crystal; space group; method; result
Mg8MoCd8Sn15As32; P-4; hybrid DFT (HSE06); calculated band gap Eg 0.84 eV
Ba2SrBi6Ta6O27; Immm; DFT (r2SCAN); "theoretical density 9.08 g cm⁻³; energy relative to competing phases 19 meV/atom; energy of cohesion 5.99 eV per atom"